Simulation summary

Within DFT-r2SCAN, an O atom occupying a F lattice site in fluorite calcium difluoride (1 in 32) is found to have a calculated largest energy gap near the Fermi level of 6.333 eV and a calculated E_gap (HOMO-LUMO) of 0.000 eV. When undoped CaF2 (Fm-3m) is measured, the band gap is 11.92 eV.
Within DFT-r2SCAN, a Sb atom occupying a Si lattice site in ordered Ge1.5Si1.5N4 [P-6] (1 in 6) (remark: doubtful) is found to have a ΔE_sub of 6.72 eV.
The (100) surface of CoCuO4 [Cmmm] (9.1 Å film) was studied in DFT-PBEsol, where its N(E) within ~0.2 eV of EF equals 0.771 states/eV per atom and its largest on-site spin moment equals 1.032 Bohr magnetons.
Hf2TiCN2 [P-3m1] was studied in PET-OMat-S (machine-learned potential), where its enthalpy of formation equals -1.53 eV/atom.
Within PBE+D3(BJ), the (110) surface of CaHF [F-43m] (9.5 Å film) is found to have a CBM depth below vacuum of 0.65 eV.
β-brass (CuZn) was studied in WC, where its N(E) within ~0.4 eV of EF equals 0.255 states/eV per atom.
Within DFT (LDA), a Mo atom occupying a Nb lattice site in rock-salt columbium carbide [Fm-3m] (1 in 16) is found to have a N(E) within ~0.4 eV of EF of 0.382 states/eV per atom.
B2 IrAl(110) [Pm-3m] (19.0 Å film) was studied in r²SCAN+rVV10 (remark: doubtful: it includes the strain energy of another functional's geometry), where its E_surf equals 2.24 J/m2.
InBP2(11-20) [R3m] (3.6 Å film) was studied in DFT-r2SCAN, where its CBM depth below vacuum equals 4.11 eV.
A neutral Sn vacancy (site 1 of 2) in Sn3GeO8 [Cmmm] (24-atom cell) was studied in DFT-PBEsol, where its average outward breathing displacement of the defect's nearest neighbours equals 0.063 angstrom and its maximum atomic displacement in the host lattice equals 0.113 angstrom.
zinc-blende Sn0.5Ge0.5(110) (4.3 Å film, hydrogen-capped) was studied in DFT-PBE, where its IP equals 4.95 eV.
Sc2CSe [R-3m] was studied in CHGNet 0.3.0 (machine-learned potential), where its cell volume per atom equals 16.7 A^3/atom.
half-Heusler NiMnSb(110) (10.4 Å film) was studied in DFT-PBE, where its magnetic moment equals 1.34 Bohr magnetons per atom.
A two-dimensional crystal of ordered In0.5Ga0.5S [R3m] (3 layers) was studied in PBE0@PBE, where its calculated smallest direct gap equals 2.499 eV.
Within SevenNet-0 (machine-learned potential), the (100) surface of RuPdGe2 [P21] (9.7 Å film) is found to have an E_surf of 0.69 J/m2.
ordered Ge0.125Si0.875 [R3] was studied in DFT-r2SCAN, where its N(E) within ~0.4 eV of EF equals 0.077 states/eV per atom.